Simulation summary

| Compound | Symmetry | System | Method | Remark | Result |
|---|---|---|---|---|---|
| beta-Si3N4 | P63/m | C on N's site next to Mg on Si's site, charge 0, spin 1/2, on the N site with 3 Si at a mean 1.73 Å, about C1 symmetry, nucleus: Si with 3 N at 1.71 to 1.73 Å and 1 C at 1.91 Å, 1.91 Å from the atom with the most spin, the higher in isotropic coupling's size of 2 such | HSE06 | the isotropic part lacks core polarization | eigenvalue of A(²⁹Si) closest to zero 26.4 MHz; middle principal silicon-29 HFC value by magnitude 30.7 MHz; ²⁹Si HF tensor principal value A$_{ii}$ (largest in magnitude) 33.8 MHz |
| reaction MoH2(EtCp)2* → MoH2(cyclo[C(CH2CH2)CHCHCHCH])(EtCp)* + H* on Mo(110) precovered with 9.1 NH per nm² | - | in-plane cell area 1.75 nm² | harmonic transition-state theory on rev-vdW-DF2 | this method missed its lab check on clean surfaces' barriers; the layer rearranges into a higher form than its reference, and a lower one may exist; an adsorbate's ring lies on the surface, and has nearly left its metal; the layer has a lower arrangement that the search missed; the program warned about an electronic state; may be too fast, as any rise to the separated fragments isn't counted | decadic logarithm of the forward rate coefficient in s⁻¹ at 200 °C 1.1; decadic logarithm of the forward rate coefficient in s⁻¹ at 300 °C 3.0; decadic logarithm of the forward rate coefficient in s⁻¹ at 400 °C 4.3 |
| the reaction Ru(acac)2(CO)2* + H* → Ru(acac)(CO)2* + Hacac* on Al-terminated RuAl(100) | - | Hacac: acetylacetone (enol), acac: acetylacetonate | harmonic transition-state theory on RPBE//rev-vdW-DF2 | the barrier may be too low, as DFT didn't follow the whole path; the barrier may be far too high, as the path may not begin at the reactant's lowest pose; only an estimate, as no saddle converged | common logarithm of the rate constant of the forward reaction in s⁻¹ per site, at 200 °C and unit coverages -6.1; common logarithm of the rate constant of the forward reaction in s⁻¹ per site, at 300 °C and unit coverages -2.5; common logarithm of the rate constant of the forward reaction in s⁻¹ per site, at 400 °C and unit coverages 0.0 |
| isolated slab with 8 metal-atom layers built from bulk P42/nmc Hf$_{0.5}$Zr$_{0.5}$O$_2$ in the (100) orientation | - | 3.6 x 3.6 x 5.2 Å reference cell for hkl, interleaved Hf and Zr planes, top and bottom surfaces each with 3 HF adsorbed per 37 Å² cell | r2SCAN+rVV10 | the same calculation in HSE06 missed its lab check; it may have no barrier to the lower form; sensitive to the arrangement of H; only metastable; the k-mesh can miss a band edge | ionization energy from the bulk VBM at the surface with the higher vacuum level 7.89 eV; ionisation energy I from bulk E$_v$ at the face with lower E$_{vac}$ 7.38 eV |
| reaction Ti(HN(CH3)2)(N(CH3)2)2CpN* → Ti(N(CH3)2)2CpN* + HN(CH3)2* on N/Ti-terminated TiN(100) | - | - | r2SCAN+rVV10//rev-vdW-DF2 | the same calculation in rev-vdW-DF2 missed its lab check; only an estimate, as no saddle converged | intrinsic activation energy of the surface step, from the adsorbed reactant 0.27 eV |
| wurtzite AlN | P63mc | Zn on Al's site next to a vacancy of N, net spin 1 μB at charge +1 and 0 μB at charge 0 | HSE06 | such values missed their lab check | emission bandwidth at 0 K for electron capture by a center of charge +1 0.54 eV |
| the aqueous conversion of [Fe(C6H6NO6)(H2O)2] (distorted octahedral, sextet, ligand bound by 1 amine N and 3 carboxyl O) to [Fe(C6H6NO6)(H2O)] (trigonal bipyramidal, sextet, ligand bound by 1 amine N and 3 carboxyl O) | - | balanced by liquid water; ligand, in any protonation state: nitrilotriacetate | r2SCAN-D4/SMD//B3LYP-D4 with no outer waters | not checked against measurements | standard free energy change ΔG° at 25 °C 12.5 kJ mol⁻¹ |
| wurtzite GaN | P6$_3$mc, No. 186 | P$_\text{N}$-Mg$_\text{Ga}$, charge 0, spin 1/2, about C3v symmetry, nucleus: N with 3 Ga at 1.91 to 1.93 Å and 1 Mg at 1.99 Å, 3.28 Å from the atom with the most spin, mean of 3 alike | PBEsol on HSE06 geometries | - | ¹⁴N Fermi contact hyperfine constant 4.15 MHz; nitrogen-14 anisotropic hyperfine parameter (A∥ − a)/2 3.49 MHz; ¹⁴N quadrupole coupling constant e²qQ/h -1.82 MHz; net spin within the atom's Voronoi cell 0.069 electrons |
| adsorbate-free W(110) | - | band of the skeletal bend at C bonded to O and three W (mixed with the W-C stretch of C bonded to O and three W; skeletal bend at W bonded to C, O and 10 W; one mode per cell) at the reacting site after the step Ru(dmbd)(CO)3 → Ru(dmbd)(CO)2* + CO* (dmbd = 2,3-dimethylbutadiene), in-plane cell area of 1.1 nm² | rev-vdW-DF2 | such values missed their lab check in r2SCAN+rVV10; the product may have lower forms | ω$_{harm}$ 321 cm⁻¹ |
| hexagonal La2O3 | P-3m1 | Al on La's site next to Sr on La's site, charge 0, spin 1/2, about C1 symmetry | DD-PBE0 on HSE06 geometries | a lower, rearranged state exists | combined contribution of all aluminum atoms to the net spin magnetisation 0.00 electrons; combined contribution of all lanthanum atoms to the net spin magnetisation -0.01 electrons; combined contribution of all oxygen atoms to the net spin magnetisation 1.01 electrons; combined contribution of all strontium atoms to the net spin magnetisation 0.00 electrons |
| zinc-blende GaP | F-43m | N on P's site next to a vacancy of P, charge +3, Cs symmetry | RPBE at r2SCAN's lattice | - | smallest bond length r(N–Ga) at the defect centre (64-site cell, one-point Brillouin-zone sampling) 1.961 Å |
| [Fe(CH$_2$N$_5$)(H$_2$O)$_5$]⁺(aq) + CH$_2$N$_5$⁻(aq) ⇌ [Fe(CH$_2$N$_5$)$_2$(H$_2$O)$_4$](aq) + H$_2$O | - | ligand, in any protonation state: 5-aminotetrazolate | r2SCAN-D4/SMD//B3LYP-D4 with 12 explicit outer waters | the same calculation in ωB97M-V/SMD missed its lab check; the method's mean absolute error on like measurements is 2.9 log units | binding constant expressed as log10 K at 25 °C -0.7 |
| 4H-SiC | - | Mg$_\text{Si}$-Cl$_\text{C}$, 4H polytype, charge 0, spin 1/2, on the hexagonal site of C and the quasi-cubic site of Si, about C1 symmetry, nucleus: Cl with 3 Si at 2.21 to 2.47 Å and 1 Mg at 2.32 Å, part of the defect, 2.47 Å from the atom with the most spin | PBEsol on HSE06 geometries | the isotropic part lacks core polarization; in a test radical the isotropic part was over 25% off the all-electron value | ³⁵Cl isotropic hyperfine coupling constant 56.2 MHz; anisotropic ³⁵Cl hyperfine parameter b (A∥ = a + 2b) 1.53 MHz |
| CH$_3$CHCHC(CH$_3$)O* → CH$_3$CCHC(CH$_3$)O* + H* on the Al-terminated NiAl(100) surface | - | - | harmonic transition-state theory on optB88-vdW//rev-vdW-DF2 | the same calculation in rev-vdW-DF2 missed its lab check on barriers | decadic logarithm of the forward rate coefficient in s⁻¹ at 200 °C 2.3; decadic logarithm of the forward rate coefficient in s⁻¹ at 300 °C 4.3; decadic logarithm of the forward rate coefficient in s⁻¹ at 400 °C 5.7; lg(k$_{rev}$/s⁻¹) at 300 °C, site-normalised, unit coverages 2.6; reactive sticking coefficient at 300 °C (log10) 0.0 |
| a-CaMgSi$_2$O$_6$ | - | reaction Ca-O + NH3 → Ca-NH2 + H-O of one molecule with one Ca-O bond, typical Ca–O bond of 2.44 Å, with 5 O around the attacked Ca and 1 Si, 1 Mg and 2 Ca on the leaving O, at angles of 90°, 95° and 123° to the bond | transition-state theory on r2SCAN+rVV10 | not checked against measurements; a learned potential made the glass; other bonds change too; the search is unsure in glasses with a metal; a higher saddle may lie on the way; no tunnelling or back reaction | log10 of the rate constant in s⁻¹ from the pre-reaction complex at 400 °C -0.4; base-10 logarithm of the per-bond reaction rate in s⁻¹ under equilibrium with the gas phase (p = 1 bar, T = 400 °C) -11.3; log10 of the rate constant in s⁻¹ from the pre-reaction complex at 900 °C 5.2; base-10 logarithm of the per-bond reaction rate in s⁻¹ under equilibrium with the gas phase (p = 1 bar, T = 900 °C) -4.3 |
| zinc-blende ZnS | F-43m | interstitial Au, in the growth that favours it most, with chemical potentials relative to the elements of 0 eV for Au | r2SCAN with HSE06 band edges | a lower state may be missing; not checked against measurements | energy of formation for net charge +1 with the electron chemical potential at the VBM 0.93 eV; energy of formation for net charge -1 with the electron chemical potential at the VBM 6.87 eV; formation energy for E$_F$ in the middle of the band gap 2.61 eV |